Compound  Method  Remark  Log10 of the doping limit per cm³
GeSi alloy (Si fraction: 30%, dopant: Ga, doping level: 10^19.15/cm³, growth temperature: 700 °C)  VASP (PBEsol with hybrid band edges)  in holes, at the solubility limit  20.19
SnS, doped with 10^19.25 cm⁻³ Na, grown at 250 °C with anion share 1  Ours   (r2SCAN)  in holes, at the solubility limit  19.96
Ge co-doped with Ga (10^19.84 cm⁻³) and Sn (10^20.7 cm⁻³) and grown at 820 °C  VASP (PBEsol with hybrid band edges)  in holes, at the solubility limit  20.61
SnSe, doped with 10^18.9 cm⁻³ Na, grown at 550 °C with anion share 1  Ours   (r2SCAN)  in holes, at the solubility limit  20.47
GaSb, doped with 10^16.1 cm⁻³ Zn, grown at 500 °C with anion share 0.2 and 10^−1 bar of hydrogen, annealed at 400 °C  VASP (PBEsol)  in holes, at the solubility limit  20.46
crystal of CdTe grown at anion share 0.42 and a temperature of 410 °C, with phosphorus doping of 10^16.8 per cm³  VASP (PBEsol with hybrid band edges)  in holes, at the solubility limit  15.90
boron-doped diamond (C) with [B] = 10^20.38 cm⁻³ grown at 1700 °C  VASP (PBEsol)  in holes, at the solubility limit  20.32
crystal of GaSe grown at anion share 1 and a temperature of 700 °C, with cadmium doping of 10^17.1 per cm³  VASP (PBEsol with hybrid band edges)  in holes, at the solubility limit  16.30
4H-SiC, doped with 10^20.4 cm⁻³ Al, grown at 2200 °C with anion share 1 and 10^−0.5 bar of hydrogen  VASP (PBEsol with hybrid band edges)  hydrogen from H2 or its compound with the anion, whichever gives it the lower chemical potential; in holes, at the solubility limit  18.02
crystal of GaSb grown at anion share 0 and a temperature of 650 °C, with germanium doping of 10^19.65 per cm³  HSE (33% exact exchange) defect energies in mass action  in holes, at the solubility limit  20.27
WS2 with 30% MoS2, doped with 10^20.56 cm⁻³ Nb, grown at 900 °C with anion share 1 and 10^−4 bar of hydrogen, annealed at 550 °C  VASP (PBEsol)  hydrogen from H2 or its compound with the anion, whichever gives it the lower chemical potential; in holes, at the solubility limit  20.75
GaAs, doped with 10^16.4 cm⁻³ Zn, grown at 600 °C with anion share 0.38 and 10^−1 bar of hydrogen, annealed at 400 °C  VASP (PBEsol)  in holes, at the solubility limit  20.27
crystal of ZnTe grown at anion share 0.3 and a temperature of 1000 °C, with phosphorus doping of 10^19 per cm³  HSE (33% exact exchange) defect and phase energies in mass action  in holes, at the solubility limit  19.55
AlAs, doped with 10^17.2 cm⁻³ Be and 10^19.1 cm⁻³ Te, grown at 900 °C with anion share 0.1  VASP (PBEsol)  in holes, at the solubility limit  19.05
magnesium-doped GaAs containing 25 mol% GaP, with a dopant concentration of 10^19.25 cm⁻³, grown at 725 °C and anion share 0.7  VASP (PBEsol with hybrid band edges)  in holes, at the solubility limit  18.18
phosphorus-doped ZnTe containing 5 mol% CdTe, with a dopant concentration of 10^19.3 cm⁻³, grown at 1000 °C and anion share 0.4  VASP (PBEsol)  in holes, at the solubility limit  20.19
crystal of BP grown at anion share 0.4 and a temperature of 1100 °C, with beryllium doping of 10^19.05 per cm³  VASP (PBEsol with hybrid band edges)  in holes, at the solubility limit  18.79
Ge with 50% Si, doped with 10^19.35 cm⁻³ Ga, grown at 900 °C  Ours   (r2SCAN)  in holes, at the solubility limit  20.70
crystal of GaAs grown at anion share 0.6 and a temperature of 750 °C, with beryllium doping of 10^17 per cm³  Ours   (r2SCAN)  in holes, at the solubility limit  20.64
WS2, doped with 10^20.55 cm⁻³ Nb, grown at 1100 °C with anion share 1  Ours   (r2SCAN)  in holes, at the solubility limit  20.70
CdTe with dopant densities of 10^19.5 cm⁻³ for Cu and 10^19 cm⁻³ for S after growth at 400 °C with anion share 1  Ours   (r2SCAN)  in holes, at the solubility limit  19.18
Si with 25% Ge, doped with 10^16.7 cm⁻³ Al and 10^17 cm⁻³ C, grown at 600 °C with 10^−1 bar of hydrogen, annealed at 300 °C  VASP (PBEsol with hybrid band edges)  in holes, at the solubility limit  17.85
crystal of GaAs grown at anion share 0.42 and a temperature of 550 °C, with magnesium doping of 10^20.1 per cm³  VASP (PBEsol)  in holes, at the solubility limit  18.80
3C-SiC:Ga ([Ga] = 10^19 cm⁻³, growth temperature 2200 °C, anion share 1)  HSE06 defect energies in mass action  in holes, at the solubility limit  18.75
crystal of WSe2 grown at anion share 0.5 and a temperature of 1100 °C, with niobium doping of 10^20.7 per cm³  HSE06 defect energies with mass action  in holes, at the solubility limit  21.03
arsenic-doped ZnTe containing 1 mol% CdTe, with a dopant concentration of 10^17.5 cm⁻³, grown at 700 °C and anion share 0  Ours   (r2SCAN)  in holes, at the solubility limit  20.00